Computed values

| formula | symmetry | case | theory | remark | result |
|---|---|---|---|---|---|
| Rh3Hf2Y | P4/mmm, No. 123 | - | PET-OMat-S (machine-learned potential) | - | lowest optical phonon at the zone centre (negative if imaginary) 51.21 cm⁻¹ |
| TiZrHf2O8 | Pm, No. 6 | substitutional N on the O site (NO) (site 7 of 8), 6.25% N substitution | AM05 | - | net spin moment of the cell 1 μB; largest spin moment on one atom 0.523 μB |
| NiAlGe | F-43m | Zn substituting for Ni, 1 in 8 | PBEsol+DMFT | - | largest lasting moment of a d shell in the paramagnet 0.011 μB; largest instantaneous moment of a d shell 0.948 μB |
| Al4PdSi | R-3m, No. 166 | (11-20) surface plane, 8.5 Å slab | mTASK | doubtful | density of states within about 0.2 eV of the Fermi level 0.287 states/eV per atom |
| Al3Ni2Co6Rh | Fmmm, No. 69 | - | r2SCAN meta-GGA | - | density of states within about 0.4 eV of the Fermi level 0.765 states/eV per atom; spin polarisation near the Fermi level -56.27 %; largest spin moment on one atom 1.909 μB |
| Ni2MgSbO6 | R3, No. 146 | - | GGA-PBEsol | - | density of states within about 0.4 eV of the Fermi level 0.266 states/eV per atom; spin polarisation near the Fermi level 54.60 %; largest spin moment on one atom 1.202 μB |
| AlLaCa2N | P4/mmm, No. 123 | neutral Ca antisite on the La site (CaLa), 30-atom supercell, elemental reference states | GGA-PBEsol | - | formation energy 0.44 eV |
| Sr2InSn | P21/m | (100) surface, 6.2 Å film | MACE-MPA-0 (machine-learned potential) | - | surface energy 0.53 J/m2 |
| GaCu2Ni3 | P-3m1, No. 164 | - | PBEsol+DMFT | - | largest lasting moment of a d shell in the paramagnet 0.078 μB; largest instantaneous moment of a d shell 0.976 μB |
| Co3RbO6 | C2/m, No. 12 | (0 1 0) surface plane, 16.8 Å slab | GGA-PBEsol | - | work function 5.46 eV |
| Ni3Pt3FeMn | P-4m2, No. 115 | substitutional Ti on the Mn site (TiMn), 1 of 4 replaced | r2SCAN meta-GGA | - | substitution energy -1.25 eV |
| ScRu4Sn6 | I-42m | (100) surface, 10.2 Å film | r2SCAN meta-GGA | - | density of states within about 0.2 eV of the Fermi level 0.570 states/eV per atom |
| Sn2NaKCl6 | R3, No. 146 | neutral Na antisite on the Sn site (NaSn) (6-fold site), 30-atom host supercell | TASK | - | net spin moment of the cell 1 μB; largest spin moment on one atom 0.343 μB |
| Zn5MgS3Te3 | P3m1, No. 156 | neutral vacant Zn site (VZn) (site 4 of 5), 36-atom host supercell | GGA-PBEsol | doubtful: the moment doesn't fit the electron count, so bands are partly filled on this k-mesh | theoretical gap between filled and empty levels 0.000 eV |
| Al3Ru4B2 | P4/mmm, No. 123 | substitutional Ge on the Al site (GeAl) (next to 2 Al, 4 B and 8 Ru), 1 of 12 replaced | GGA-PBEsol | - | density of states within about 0.4 eV of the Fermi level 0.286 states/eV per atom |
| Au6Sr2Ge3 | P31m, No. 157 | neutral vacant Sr site (VSr), 33-atom supercell, elemental reference states | HSE06 hybrid DFT | doubtful: it includes the strain energy of another functional's geometry | formation energy 3.43 eV |
| SnAg2La | P63/mmc, No. 194 | (11-20) surface plane, 11.9 Å slab | optB88-vdW | - | density of states within about 0.2 eV of the Fermi level 0.658 states/eV per atom |
| SnPbS2 | C2/m, No. 12 | (0 1 0) surface plane, 6.2 Å slab | GGA-PBEsol | - | electron affinity 3.88 eV |
| Ti6CBi2 | I4/mmm, No. 139 | - | HSE06 hybrid DFT | doubtful: the average over energy may be far from the value at the Fermi level itself, and can even change the other way | density of states within about 0.2 eV of the Fermi level 0.764 states/eV per atom |
| Hg4Au3AgSeS3 | P1, No. 1 | - | SOGGA | doubtful: it includes the strain energy of another functional's geometry | formation energy -0.05 eV/atom |
| CuScB | Cmcm, No. 63 | (1 0 0) surface plane, 6.8 Å slab | r2SCAN meta-GGA | - | theoretical band gap 0.00 eV |
| In6MgCa2 | P-3m1, No. 164 | - | HSE12s | - | theoretical band gap 0.00 eV |
| GaZnPdIr2FeTi2 | I212121, No. 24 | - | MACE-MPA-0 (machine-learned potential) | - | bulk modulus 184 GPa |
| ZnCu6 | R-3, No. 148 | - | r2SCAN meta-GGA | - | formation energy -0.04 eV/atom |